Computed values

Within PET-MAD-S 1.6 (machine-learned potential), CaSn3Te4 (Pm-3m) is found to have a mean atomic volume of 32.4 A^3/atom.
Ge2Si5 (Cm) was studied in DFT-PBEsol, where its lattice constant a equals 12.90 Å, its lattice parameter b equals 3.897 Å, its c lattice constant equals 11.68 Å and its lattice angle β of the conventional cell equals 95.75 degrees.